Formula & Space group & Theory & Net moment [μB/atom] \\
\hline
B2 InY & Pm-3m, #221 & DFT-PBE & 0.00 \\
orthorhombic FeKI4 & I222, #23 & r2SCAN+rVV10 & 0.00 \\
monoclinic TcVAcSrO6 & C2/m, #12 & DFT (r2SCAN) & 0.00 \\
EuBeGe & P63/mmc & DFT (r2SCAN) & 2.34 \\
LuSbF6 & P21/m & DFT-PBE & 0.00 \\
Tl2PtBr4 & P4/mmm & DFT (r2SCAN) & 0.00 \\
tetragonal GaCoLiH5 & P4/nmm, #129 & DFT-PBE & 0.00 \\
hexagonal CuTi2N & P6_3/mmc, #194 & DFT (r2SCAN) & 0.00 \\
tetragonal OsCrSr2O5 & I4mm, #107 & DFT (r2SCAN) & 0.00 \\
cubic HgCsBr3 & Pm-3m, #221 & DFT (r2SCAN) & 0.00 \\
K2FeSiO4 & Pc & r2SCAN+U & 0.00 \\
orthorhombic PbTl2O2 & Pna2_1, #33 & r2SCAN+rVV10 & 0.00 \\
rhombohedral MnPb2I6 & R-3m, #166 & r2SCAN+rVV10 & 0.56 \\
tetragonal NiBaGe3 & I4mm, #107 & DFT (r2SCAN) & 0.00 \\
orthorhombic OsK3N3 & Cmcm, #63 & r2SCAN+rVV10 & 0.00 \\
KFe2Ni2As4 & Pmma & DFT (r2SCAN) & 0.00 \\